* GeCSi6 [R3]: LAK density of states within about 0.4 eV of the Fermi level 0.091 states/eV per atom
* CoTe2 [Pnnm], Zn substituting for Co, 1 in 8: AM05 density of states within about 0.4 eV of the Fermi level 0.667 states/eV per atom
* HfTiSi2 [Pmn21], Ge substituting for Si (next to 3 Hf, 2 Si and 4 Ti), 1 in 16: r2SCAN+SOC density of states within about 0.4 eV of the Fermi level 0.316 states/eV per atom
* CuSn3O4 [P4mm], Sn-site Al (AlSn) (site 1 of 3), 16.7% Al-doped: rev-vdW-DF2 density of states within about 0.4 eV of the Fermi level 0.129 states/eV per atom
* ordered Cs0.5Rb0.5 [P4/mmm], neutral vacancy on the Rb sublattice (VRb), 32 atoms/cell: LDA density of states within about 0.4 eV of the Fermi level 0.956 states/eV per atom
* nickel monoaluminide (NiAl) [R-3m], Ni-site Li (LiNi), 1-in-16 replacement: GGA-PBE density of states within about 0.4 eV of the Fermi level 0.493 states/eV per atom
* copper gallium disulfide (CuGaS2) [Pmn21]: GGA-PBEsol density of states within about 0.4 eV of the Fermi level 0.043 states/eV per atom
* Co3NiSi8 [I4/mmm], neutral Ni interstitial (Ni_i), 24 atoms/cell: r²SCAN density of states within about 0.4 eV of the Fermi level 0.204 states/eV per atom
* AuSn4 [C2/c], neutral O interstitial (O_i), 30 atoms/cell: GGA-PBEsol density of states within about 0.4 eV of the Fermi level 0.395 states/eV per atom
* NbMoSe2Te2 [P-6m2], Mo-site Ta (TaMo), 1-in-4 replacement: rev-vdW-DF2 (remark: doubtful) density of states within about 0.4 eV of the Fermi level 0.595 states/eV per atom
* GaGe2SbTe5 [P3m1], Sb-site In (InSb), 1-in-4 replacement: r2SCAN+rVV10 density of states within about 0.4 eV of the Fermi level 0.326 states/eV per atom
* HfSeTe, Te-site Cl (ClTe) in a sheet, 25% Cl-doped: GGA-PBEsol (remark: doubtful) density of states within about 0.4 eV of the Fermi level 0.323 states/eV per atom
* dicobalt carbide (Co2C) [Pnnm], C-site P (PC), 25% P-doped: LDA density of states within about 0.4 eV of the Fermi level 0.902 states/eV per atom
* TiRuO4 [Cmmm], Ti-site Ta (TaTi), 1-in-4 replacement: GGA-PBE density of states within about 0.4 eV of the Fermi level 0.507 states/eV per atom, spin polarisation near the Fermi level -27.35 %, net spin moment of the cell 4.604 μB, largest spin moment on one atom 0.670 μB
* Sr2Pd2In [P-1], In-site Sn (SnIn), 1-in-6 replacement: GGA-PBEsol density of states within about 0.4 eV of the Fermi level 0.468 states/eV per atom
* SbIn2Bi3 [P-6m2], In-site Si (SiIn), 1-in-8 replacement: GGA-PBEsol density of states within about 0.4 eV of the Fermi level 0.555 states/eV per atom